We ran r2SCAN+D3(BJ) on As2PTe3 in Cm and found that its energy of mixing from AsTe and PTe in the P-3m1 structure is 1.364 meV/atom.